DFT results

compound & case & functional & remark & result \\
\hline
amorphous HfO$_2$ with 6.7×10¹⁴ OH/cm² & reaction O-[C3H9Si]* + MoO2Cl2 → O-MoOCl2(O[C3H9Si])* at a full inhibitor layer of (dimethylamino)trimethylsilane (bound by SiMe3(NMe2) + H* → SiC3H9* + C2H7N; 2.5 per nm²), 1.19 nm² cell, gas at 10 Pa & transition-state theory on HSE06-D3(BJ)//r2SCAN+rVV10 & not checked against measurements; an unconfirmed saddle; one patch of a glass that a learned potential made; with estimated vibrations & decadic logarithm of the rate coefficient in s⁻¹ for reaction out of the adsorbed state at 400 °C -0.6 \\
bare Cu(110) & reaction BuSH → SH* + C4H9* (BuSH = butanethiol), 1.08 nm² cell, gas at 10 Pa & transition-state theory on rev-vdW-DF2//r2SCAN+rVV10 & this method missed its lab check on sticking probabilities; with estimated vibrations & decadic logarithm of the rate coefficient in s⁻¹ for reaction out of the adsorbed state at 250 °C 3.3 \\